DFT results

[r²SCAN+rVV10] Mo2WTe4Se2 in P3m1, no. 156: E_hull = 65 meV per atom, E_coh = 4.32 eV/atom, ρ = 7.82 g cm⁻³, formation energy per atom including spin-orbit coupling = -0.330 eV/atom
[r2SCAN] zinc orthostannate in P4_122, no. 91: CBM effective mass = 0.25 mₑ [measured: Zn2SnO4 (Fd-3m): electron mass 0.23 m_e]
[r2SCAN] strontium gold gallium germanide (SrAuGa2Ge) in Imm2, no. 44: ε_2^inter(0.5 eV) = 122, ε_2^inter(0.75 eV) = 62, ε_2^inter(1 eV) = 41, ε_2^inter(1.25 eV) = 25, ε_2^inter(1.5 eV) = 19, ε_2^inter(2 eV) = 12
[HSE06] copper manganese bromide (CuMn3Br8) in C2/m, no. 12: computed band gap E_g = 1.36 eV
[r2SCAN] AmSiBO5 in P3_1, no. 144: computed minimum direct band gap = 0.72 eV, computed electronic band gap E_g with SOC included = 0.58 eV
[r2SCAN] CaPbBi2O6 in R3: CBM effective mass = 7.50 mₑ
[r2SCAN] intermetallic V8Fe in I4/mmm, no. 139: slope of ln(magnetic moment) vs. ln(volume) = 5.86, bulk modulus = 170 GPa
[r²SCAN+rVV10] C25H27N3O4 in P1, no. 1: B_0 = 11 GPa